r²SCAN+rVV10 predicts that a polar orthorhombic Hf0.5Zr0.5O2(111) thin film (space group Pca2_1) with nitrogen-terminated VN(111) top and bottom electrodes shorted together (6-cation-layer ordered-alloy film, NaCl-type VN coherently strained to it, single domain, atomically abrupt interfaces, cubic fluorite as the polarization reference) (remark: not checked against measurements; the electrode is strained by up to 6.9%; an electrode reconstructed) has a Pz(mid-film structure) − Pz(cubic fluorite) at zero field of 29.5 μC/cm², an electric displacement field at the center of the film of 29.0 μC/cm² and an out-of-plane strain ε33 at the film's midplane (reference: bulk at the same in-plane lattice) of 0.0 %.

r²SCAN+rVV10 predicts that a (001)-oriented ferroelectric BaTiO3 film (P4mm) sandwiched between short-circuited TiN(001) electrodes (16 cation planes thick, ending in TiO2 below and BaO above, rock-salt TiN strained to fit the film, abrupt single-domain model, polarized away from the top interface) (remark: not checked against measurements; the electrode is strained by up to 6.1%; carriers spilled into the film in r2SCAN+rVV10, so barriers and fields reflect a pinned band edge, not the interface) has a zero-field out-of-plane polarisation of the structure at the centre of the film of 34.0 μC/cm².

r²SCAN+rVV10 gives a shorted capacitor of polar (Pca21) Hf0.5Zr0.5O2 (111) between Ru(0001) electrodes (6 cation planes thick, ordered alloy, hcp Ru strained to fit the film, abrupt single-domain model, polarization counted from cubic fluorite, with 1/2 O removed and 1/2 F added for each outermost cation at its top interface, polarized toward the top interface) (remark: not checked against measurements) a Pz(mid-film structure) − Pz(cubic fluorite) at zero field of 33.3 μC/cm², an electric displacement field at the center of the film of 33.6 μC/cm², an out-of-plane strain ε33 at the film's midplane (reference: bulk at the same in-plane lattice) of 0.0 % and a mean bulk cation–anion polar displacement along the out-of-plane direction of 0.17 Å.

r²SCAN+rVV10 gives a (001)-oriented ferroelectric KNbO3 film (P4mm) sandwiched between short-circuited TiN(001) electrodes (17 cation planes thick, ending in NbO2, rock-salt TiN strained to fit the film, abrupt single-domain model) (remark: not checked against measurements; the electrode is strained by up to 6.0%; carriers spilled into the film in r2SCAN+rVV10, so barriers and fields reflect a pinned band edge, not the interface) a zero-field out-of-plane polarisation of the structure at the centre of the film of 32.5 μC/cm².

r²SCAN+rVV10 gives a shorted capacitor of polar (Pca21) Hf0.5Zr0.5O2 (001) between W(110) electrodes (8 cation planes thick, ordered alloy, bcc W strained to fit the film, abrupt single-domain model, polarization counted from cubic fluorite, with 1 O added for each outermost cation at its top interface, polarized away from the top interface) (remark: not checked against measurements) a Pz(mid-film structure) − Pz(cubic fluorite) at zero field of 54.1 μC/cm², an electric displacement field at the center of the film of 53.6 μC/cm², an out-of-plane strain ε33 at the film's midplane (reference: bulk at the same in-plane lattice) of -0.1 % and a mean bulk cation–anion polar displacement along the out-of-plane direction of 0.29 Å.

r²SCAN+rVV10 predicts that a short-circuited SrRuO3/BaTiO3/SrRuO3 (001) capacitor with a tetragonal P4mm film and RuO2-terminated electrodes (17 cation planes thick, ending in BaO, cubic perovskite SrRuO3 strained to fit the film, abrupt single-domain model, with La in place of all the outermost cations at its top interface, polarized away from the top interface, reached by spontaneous reversal from the opposite polarity) (remark: not checked against measurements; a band edge is near the Fermi level in r2SCAN+rVV10, so carriers may spill into the film) has a zero-field out-of-plane polarisation of the structure at the centre of the film of 31.9 μC/cm².

r²SCAN+rVV10 gives a (001)-oriented ferroelectric PbTiO3 film (P4mm) sandwiched between short-circuited iridium-terminated IrAl(001) electrodes (16 cation planes thick, ending in TiO2 below and PbO above, CsCl-type IrAl strained to fit the film, abrupt single-domain model, polarized toward the top interface) (remark: not checked against measurements; the electrode is strained by up to 8.3%) a zero-field out-of-plane polarisation of the structure at the centre of the film of 91.9 μC/cm², an electric displacement field at the center of the film of 91.8 μC/cm² and an out-of-plane strain ε33 at the film's midplane (reference: bulk at the same in-plane lattice) of 0.0 %.

r²SCAN+rVV10 predicts that a short-circuited Mo(110)/Hf0.5Zr0.5O2(001)/Mo(110) capacitor with a polar Pca2_1 film (film: ordered alloy of 8 cation planes, electrodes: bcc Mo strained to the film, interfaces: abrupt, single domain, P reference: cubic fluorite, added N at top interface: 1/2 per outermost cation, P direction: away from top interface) (remark: not checked against measurements) has a Pz(mid-film structure) − Pz(cubic fluorite) at zero field of 55.3 μC/cm², an electric displacement field at the center of the film of 55.3 μC/cm², an out-of-plane strain ε33 at the film's midplane (reference: bulk at the same in-plane lattice) of -0.1 % and a mean bulk cation–anion polar displacement along the out-of-plane direction of 0.29 Å.

r²SCAN+rVV10 gives a shorted capacitor of wurtzite Al0.67Sc0.33N (0001) between Pt(111) electrodes (10 cation planes thick, ordered alloy with zigzag chains of the rarer cation, fcc Pt strained to fit the film, abrupt single-domain model) (remark: not checked against measurements) an out-of-plane polarization Pz of the film's central structure, evaluated at zero field with the nonpolar layered hexagonal phase as the reference of 107.8 μC/cm², an electric displacement field at the center of the film of 108.5 μC/cm², an out-of-plane strain ε33 at the film's midplane (reference: bulk at the same in-plane lattice) of 0.2 % and a mean bulk cation–anion polar displacement along the out-of-plane direction of 0.50 Å.

r²SCAN+rVV10 gives a wurtzite-phase AlN(0001) layer between two aluminum (111) contacts held at the same potential (8-cation-layer film, fcc Al electrodes strained to the film's lattice, monodomain, sharp interfaces) (remark: not checked against measurements; an electrode reconstructed) an out-of-plane polarization Pz of the film's central structure, evaluated at zero field with the nonpolar layered hexagonal phase as the reference of 135.6 μC/cm², an electric displacement field at the center of the film of 135.8 μC/cm² and an out-of-plane strain ε33 at the film's midplane (reference: bulk at the same in-plane lattice) of 0.0 %.

r²SCAN+rVV10 gives the Pd(001)/P4mm-KNbO3(001)/Pd(001) junction in short circuit (17 cation planes thick, ending in NbO2, fcc Pd strained to fit the film, abrupt single-domain model) (remark: not checked against measurements; carriers spilled into the film in r2SCAN+rVV10, so barriers and fields reflect a pinned band edge, not the interface) a zero-field out-of-plane polarisation of the structure at the centre of the film of 30.7 μC/cm².

r²SCAN+rVV10 predicts that a short-circuited SrRuO3/PbTiO3/SrRuO3 (001) capacitor with a tetragonal P4mm film and RuO2-terminated electrodes (thickness 13 cation planes, terminated by PbO, SrRuO3 in the cubic perovskite structure strained to match the ferroelectric, abrupt junctions, single-domain state) (remark: not checked against measurements; a band edge is near the Fermi level in r2SCAN+rVV10, so carriers may spill into the film) has a zero-field out-of-plane polarisation of the structure at the centre of the film of 58.7 μC/cm² and an electric displacement field at the center of the film of 56.1 μC/cm².

r²SCAN+rVV10 gives a (001)-oriented ferroelectric KNbO3 film (P4mm) sandwiched between short-circuited TiC(001) electrodes (16 cation planes thick, ending in NbO2 below and KO above, rock-salt TiC strained to fit the film, abrupt single-domain model, polarized away from the top interface) (remark: not checked against measurements; the electrode is strained by up to 8.1%; carriers spilled into the film in r2SCAN+rVV10, so barriers and fields reflect a pinned band edge, not the interface) a zero-field out-of-plane polarisation of the structure at the centre of the film of 16.6 μC/cm².